{"compound": "CdZn3O4", "space_group": "Amm2", "system": "-1% biaxial strain in the (001) plane", "method": "PET-OMAD-S (machine-learned potential)", "energy relative to the unstrained cell [meV/atom]": 0.655, "mean in-plane stress, positive in tension [GPa]": -0.844}